Computed values

[DFT-HSE06] Ga4B4P5TeSb2 [P1], mid pair: calculated widest gap near the Fermi level = 0.902 eV, calculated gap between filled and empty levels = 0.000 eV
[MS-B86bl] Mn2Ga2Si [P-3m1]: net moment = 0.88 μB/atom
[DSH] AlSb, Hf substitutional on Al, 1/27 substitution: calculated widest gap near the Fermi level = 0.889 eV, net spin moment of the cell = 1 μB, largest spin moment on one atom = 0.505 μB; vs experimental value: undoped AlSb (F-43m): band gap 1.58 eV (indirect)
[DFT-r2SCAN] Sc2CuAl [P4/mmm]: lattice constant a = 3.249 Å, lattice constant c = 6.913 Å
[DFT-r2SCAN] ScWF6 [Fm-3m], neutral W vacancy, calculated in a cell of 32 atoms: density of states within about 0.4 eV of the Fermi level = 0.623 states/eV per atom
[DFT-r2SCAN] Pt3GeBi5(10-10) surface [P31m], 11.4 Å thick film (remark: doubtful): density of states within about 0.2 eV of the Fermi level = 0.418 states/eV per atom
[DFT-PBEsol] Y5S6(010) surface [C2/m], 17.3 Å thick film: density of states within about 0.2 eV of the Fermi level = 0.383 states/eV per atom
[DFT (LDA)] Cr6InSi [Pm-3], neutral Si vacancy, calculated in a cell of 32 atoms: density of states within about 0.4 eV of the Fermi level = 0.776 states/eV per atom
[DFT (LDA)] Hf2TiS4Se2 [P-3m1]: calculated gap between filled and empty levels = 0.039 eV
[DFT-r2SCAN] Mg2CdZn2Se5 [I-4m2], (100) surface, 4.1 Å film: surface energy = 0.38 J/m2
[DFT-HSE06] Sr2CoTcO6(100) surface [I4/m], 8.2 Å thick film (remark: not the ground state): calculated band gap = 1.41 eV
[PET-MAD-S 1.6 (machine-learned potential)] Mg3Y3Ir2Au [P-62m]: elastic constant C44 = 48.33 GPa, Poisson's ratio (Hill average) = 0.328, longitudinal speed of sound in a polycrystal = 4.031 km/s, transverse speed of sound in a polycrystal = 2.039 km/s, elastic Debye temperature = 246.7 K
[DFT-r2SCAN] CoAl3(10-10) surface [P-3m1], 14.6 Å thick film: surface energy = 0.93 J/m2
[DFT (LDA)] Pd5SnSe [P4/mmm]: density of states within about 0.4 eV of the Fermi level = 0.585 states/eV per atom
[AM05] MnFe2Al3, (101) film, about 8 Å thick ({310} on the underlying cubic axes): net moment = 0.75 μB/atom
[DFT-HSE06] Sc2Cu2Bi [P4/mbm], (101) surface, 6.7 Å film: work function = 3.01 eV